When Ca3Y6Cu5Si5 in Amm2 is calculated with r2SCAN, the volume is 22.0 Å³/atom.